Computed values

We ran RPBE on Ge diffusion along the Σ5 (310)[001] symmetric tilt grain boundary in bcc Mo (remark: the same calculation in r2SCAN missed its lab check) and found that its E_segr vs the solute in its ground-state site in bulk Mo (<0 = bound) is -0.56 eV.